Formula	Symmetry	System	Theory	Remark	Result
tetragonal CoNi2	I4/mmm, No. 139	under biaxial strain of +0.5% in the (001) plane	SevenNet-0 (machine-learned potential)	-	E_strain 0.331 meV atom⁻¹; average in-plane stress (σ_xx + σ_yy)/2 (tensile > 0) 0.966 GPa
orthorhombic Rb2LiBi	Cmcm, No. 63	under biaxial strain of +2% in the (001) plane	r²SCAN	-	E_strain 2.358 meV atom⁻¹; average in-plane stress (σ_xx + σ_yy)/2 (tensile > 0) 0.440 GPa
SrRhGa	P4/nmm	-1.5% biaxial strain in the (001) plane	MACE-MPA-0 (machine-learned potential)	-	E_strain 2.926 meV atom⁻¹; average in-plane stress (σ_xx + σ_yy)/2 (tensile > 0) -1.280 GPa
zinc oxide	-	under biaxial strain of -0.75% in the (10-10) plane	PBEsol	-	E_strain 0.757 meV atom⁻¹; average in-plane stress (σ_xx + σ_yy)/2 (tensile > 0) -1.366 GPa
monoclinic CsKAgSb	P21/m, No. 11	under biaxial strain of -1.2% in the (001) plane	r²SCAN	-	E_strain 0.569 meV atom⁻¹; average in-plane stress (σ_xx + σ_yy)/2 (tensile > 0) -0.203 GPa
ZnAlBO4	I-4	+0.8% biaxial strain in the (001) plane	vdW-DF-cx	-	E_strain 0.641 meV atom⁻¹; average in-plane stress (σ_xx + σ_yy)/2 (tensile > 0) 1.422 GPa
trigonal RbNaTeCl6	P312, No. 149	ε = -3.6% along [1-100], all other strain components zero	r2SCAN+D3(BJ)	-	E_strain 3.048 meV atom⁻¹; axial stress under uniaxial loading (tensile positive) -0.858 GPa
Sr4Br3Cl5	Pm	+5.4% shear strain between [100] and [010]	r²SCAN	-	E_strain 2.833 meV atom⁻¹; shear component of the stress tensor 0.520 GPa
rhombohedral lanthanum aluminate	-	under uniaxial strain of +2% in the [11-20] direction	r²SCAN	-	E_strain 3.784 meV atom⁻¹; axial stress under uniaxial loading (tensile positive) 6.083 GPa
rhombohedral Ge5SSe2Te2	R3m, No. 160	under biaxial strain of +1% in the (0001) plane	r²SCAN	-	E_strain 1.373 meV atom⁻¹; average in-plane stress (σ_xx + σ_yy)/2 (tensile > 0) 0.896 GPa
MgZnO2	Cmmm	-0.75% biaxial strain in the (001) plane	PBEsol	-	E_strain 0.507 meV atom⁻¹; average in-plane stress (σ_xx + σ_yy)/2 (tensile > 0) -0.931 GPa
monoclinic LiSn2I5	C2, No. 5	ε = +2% along [100], all other strain components zero	PET-OMAD-S+D3(BJ) (machine-learned potential)	-	E_strain 1.264 meV atom⁻¹; axial stress under uniaxial loading (tensile positive) 0.565 GPa
Li2MgZnN2	R3m	+3% shear strain between [11-20] and [1-100]	r2SCAN+D4	-	E_strain 2.572 meV atom⁻¹; shear component of the stress tensor 2.809 GPa
alpha-tin monosulfide	-	under biaxial strain of -1.2% in the (010) plane	vdW-DF-cx	doubtful: it relaxed to a cell whose proportions differ from the given one's by over 8%	E_strain 1.485 meV atom⁻¹; average in-plane stress (σ_xx + σ_yy)/2 (tensile > 0) -0.841 GPa
monoclinic K3Sc3Se2STe3	Cm, No. 8	under uniaxial strain of +0.8% in the [100] direction	r²SCAN	-	E_strain 0.359 meV atom⁻¹; axial stress under uniaxial loading (tensile positive) 0.502 GPa
cubic LiZrPtGa	F-43m, No. 216	under biaxial strain of +3% in the (001) plane	LAK	-	E_strain 16.29 meV atom⁻¹; average in-plane stress (σ_xx + σ_yy)/2 (tensile > 0) 5.037 GPa
Mg2Cd3S3Se2	R3m	+3% biaxial strain in the (0001) plane	r²SCAN	-	E_strain 13.27 meV atom⁻¹; average in-plane stress (σ_xx + σ_yy)/2 (tensile > 0) 2.699 GPa
rhombohedral carbon	R-3m, No. 166	under uniaxial strain of +1.2% in the [0001] direction	SCAN+rVV10	-	E_strain 0.081 meV atom⁻¹; axial stress under uniaxial loading (tensile positive) 0.476 GPa
monoclinic Sr3Ca3GeO8	C2/m, No. 12	under biaxial strain of -3% in the (001) plane	rigid-ion Morse (force field)	-	E_strain 21.15 meV atom⁻¹; average in-plane stress (σ_xx + σ_yy)/2 (tensile > 0) -7.903 GPa
orthorhombic alumina	Cmc21, No. 36	under biaxial strain of +3% in the (001) plane	r²SCAN	-	E_strain 18.11 meV atom⁻¹; average in-plane stress (σ_xx + σ_yy)/2 (tensile > 0) 7.538 GPa
2H-tungsten disulfide	-	under uniaxial strain of +2% in the [1-100] direction	optB86b-vdW	-	E_strain 4.884 meV atom⁻¹; axial stress under uniaxial loading (tensile positive) 4.376 GPa
PbGe2Te3	Cm	+2% biaxial strain in the (001) plane	PBEsol	-	E_strain 4.136 meV atom⁻¹; average in-plane stress (σ_xx + σ_yy)/2 (tensile > 0) 1.129 GPa
trigonal CsK2ScP2O8	P-3m1, No. 164	under uniaxial strain of +2.4% in the [11-20] direction	r²SCAN	-	E_strain 3.483 meV atom⁻¹; axial stress under uniaxial loading (tensile positive) 3.165 GPa
TaPt	Cmcm	-3% biaxial strain in the (010) plane	r²SCAN	doubtful	E_strain 39.69 meV atom⁻¹